DFT results

We ran DFT-r2SCAN on BaCu$_{10}$P$_{4}$ in C2/m and found that its Fermi-level DOS projected onto Ba 5d orbitals (per eV per Ba atom) is 0.15, its Fermi-level DOS projected onto Cu 3d orbitals (per eV per Cu atom) is 0.11 and its Fermi-level DOS projected onto P 3p orbitals (per eV per P atom) is 0.37.
When Zr3As2P in Immm is calculated with DFT-r2SCAN, the number of electrons in occupied 4d states per Zr atom is 3.1, the occupied Zr 4d band center relative to the Fermi level is -3.37 eV, the number of electrons in occupied 4s states per As atom is 1.5, the occupied As 4s band center relative to the Fermi level is -11.85 eV, the number of electrons in occupied 4p states per As atom is 3.8 and the occupied As 4p band center relative to the Fermi level is -3.87 eV.
We ran DFT-r2SCAN on Sc$_{2}$Y in Cm and found that its mean Bader basin volume V$_{Bader}$ of Y is 28.5 Å3 and its mean Bader basin volume V$_{Bader}$ of Sc is 26.3 Å3.
We ran r2SCAN+rVV10 on CsEuAt3 in Cmcm and found that its cell volume per atom is 48.8 Å³/atom.
We ran DFT-r2SCAN on Cu2MgGaS4 in I-42m and found that its plasma energy ħω_p is 2.30 eV, its root-mean-square Fermi velocity is 2.46 ×10⁵ m/s, its product of electrical resistivity ρ and carrier mean free path λ is 25.6 ×10⁻¹⁶ Ω m², its ω$_{p}$,min is 1.80 eV, its largest intraband plasma frequency is 2.52 eV and its product of bulk resistivity and mean free path (ρ$_{0λ}$) along the optimal axis is 21.9 ×10⁻¹⁶ Ω m².
We ran DFT-r2SCAN on ordered W$_{0.75}$Mo$_{0.25}$ in Cmcm and found that its computed band-gap energy is 0.00 eV.
We ran DFT-r2SCAN on N$_{3}$Sc$_{2}$Y in P-3m1 and found that its electron mass m* in the basal (ab) plane is 0.24 m0 and its electron m* (∥ c) is 0.23 m0.
When B$_{2}$CoMnO$_{5}$ in P-1 is calculated with r2SCAN+U, the maximum local spin magnetic moment μ$_{spin}$ within a sphere is 4.15 μB.
When C$_{12}$H$_{14}$Cl$_{2}$ in P2$_{1}$/c is calculated with r2SCAN+rVV10, the number of electrons in occupied 2p states per C atom is 3.1, the number of electrons in occupied 1s states per H atom is 0.7, the occupied H 1s band center relative to the valence band maximum is -5.65 eV, the number of electrons in occupied 3p states per Cl atom is 5.1 and the occupied Cl 3p band center relative to the valence band maximum is -4.08 eV.
We ran r2SCAN+rVV10 on Bi$_{2}$Ca$_{3}$In$_{3}$Sn in P-62m and found that its spectral reflectance R(λ) at 450 nm is 59 %, its spectral reflectance R(λ) at 550 nm is 51 %, its spectral reflectance R(λ) at 633 nm is 46 % and its spectral reflectance R(λ) at 650 nm is 46 %.
We ran r2SCAN shifted to the HSE06 gap + SOC on AuBi$_{2}$Cs$_{3}$K$_{2}$ in R-3m and found that its refractive index at 589 nm (E ⊥ c) is 3.07 and its refractive index for 589 nm light polarised parallel to the c-axis is 4.01.
We ran r2SCAN+rVV10 on C$_{2}$H$_{18}$N$_{8}$O$_{8}$P$_{2}$ in P-1 and found that its number of electrons in occupied 2p states per O atom is 5.0, its occupied O 2p band center relative to the valence band maximum is -3.42 eV, its number of electrons in occupied 2p states per N atom is 4.0 and its occupied N 2p band center relative to the valence band maximum is -4.85 eV.
When AgCl$_{6}$CrCs$_{2}$ in Fm-3m is calculated with DFT-HSE06, the highest Cr on-site moment magnitude within atom-centered spheres is 2.81 μB.
When NbSi$_{6}$Ti$_{2}$ in C222 is calculated with DFT-r2SCAN, the V$_{zz}$(Ti) is 1.34 ×10²¹ V/m², the η of the EFG at Ti is 0.72, the Ti quadrupolar coupling constant C$_{Q}$ (absolute value) is 7.99 MHz, the highest Ti NQR frequency is 1.62 MHz, the V$_{zz}$(Nb) is -1.21 ×10²¹ V/m² and the η of the EFG at Nb is 0.69.
We ran DFT-r2SCAN on AcZn2PN4 in I-42m and found that its number of electrons in occupied 3p states per P atom is 1.2, its occupied P 3p band center relative to the valence band maximum is -5.35 eV, its number of electrons in occupied 2p states per N atom is 4.3 and its occupied N 2p band center relative to the valence band maximum is -3.12 eV.
When ZrIn3 in I4/mmm is calculated with DFT-r2SCAN, the imaginary part of the dielectric constant due to interband transitions at 0.5 eV is 16, the imaginary part of the dielectric constant due to interband transitions at 0.75 eV is 16, the imaginary part of the dielectric constant due to interband transitions at 1 eV is 12, the imaginary part of the dielectric constant due to interband transitions at 1.25 eV is 17, the imaginary part of the dielectric constant due to interband transitions at 1.5 eV is 22 and the imaginary part of the dielectric constant due to interband transitions at 2 eV is 32.
We ran r2SCAN+rVV10 on C$_{18}$H$_{10}$Cl$_{8}$CuF$_{4}$N$_{2}$S$_{2}$ in P-1 and found that its Weiss temperature θ$_{W}$ is -1.0 K.
We ran r2SCAN+rVV10 on P$_{2}$SbTe$_{3}$Y$_{6}$ in C2/m and found that its Fermi-level DOS projected onto Y 4d orbitals (per eV per Y atom) is 0.49, its Fermi-level DOS projected onto Sb 5s orbitals (per eV per Sb atom) is 0.004, its Fermi-level DOS projected onto Sb 5p orbitals (per eV per Sb atom) is 0.080, its Fermi-level DOS projected onto P 3p orbitals (per eV per P atom) is 0.039, its Fermi-level DOS projected onto Te 5s orbitals (per eV per Te atom) is 0.003 and its Fermi-level DOS projected onto Te 5p orbitals (per eV per Te atom) is 0.063.
We ran DFT-r2SCAN on Pd$_{4}$Si$_{6}$Y$_{5}$ in Immm and found that its bare intraband plasma frequency ħω_p is 2.27 eV, its unscreened plasma energy (minimum over polarisation directions) is 1.47 eV, its lowest bulk plasmon energy is 15.95 eV, its solar absorptivity of the opaque material is 52 %, its luminous transmittance T$_{lum}$ for a 10 nm thin film is 26 % and its width of the hyperbolic region is 0.00 eV.
We ran r2SCAN+rVV10 on AgBa$_{2}$PdSb$_{2}$ in P-6m2 and found that its density of states at the Fermi level with spin-orbit coupling is 0.25 per eV per atom.
We ran r2SCAN+rVV10 on C$_{4}$H$_{24}$B$_{2}$MgN$_{4}$ in P2$_{1}$2$_{1}$2 and found that its dE_g/dP is 198 meV/GPa, its computed band-gap deformation potential dE_g/d ln V is -3.20 eV, its computed V(∂E$_{g}$^dir/∂V) is -3.24 eV and its inverse volume compressibility is 16.1 GPa.
When Cr$_{2}$NiSe$_{4}$ in C2/m is calculated with DFT-r2SCAN, the electron effective mass m* is 1.20 m0.
When CaGa$_{2}$Pd$_{4}$ in P4$_{2}$/mnm is calculated with DFT-r2SCAN, the ρλ product along the least favorable axis is 18.7 ×10⁻¹⁶ Ω m².
When K3Bi3PuS8 in R-3m is calculated with r2SCAN+rVV10 shifted to the HSE06 gap, the RI (long-wavelength limit) is 2.52, the optical permittivity ε$_{opt}$ is 6.37, the index of refraction at 589 nm is 2.75, the Δn (long-wavelength limit) is 0.248, the birefringence Δn at 589 nm is 0.394 and the E$_{onset}$ (direct absorption, α = 1/μm) is 1.91 eV.